## Br1 Cl1 H2 Pb2 Se2 (Cm)
r2SCAN+rVV10 results
crystal density: 5.758 g/cm³
average distance from each atom to its closest neighbor: 2.164 Å
a: 11.39 Å
b lattice parameter: 4.314 Å
unit-cell parameter c: 8.977 Å
angle between the a and c axes of the conventional cell: 115.6 °